Simulation summary

Task: estimate the r²SCAN+rVV10 result for Y5Sb4S (space group I4/m).
Answer: N(EF) 0.21 per eV per atom

Task: estimate the r²SCAN result for orthorhombic Ti2ZnO (titanium zinc oxide) (space group Cmcm).
Answer: N(EF) 0.50 per eV per atom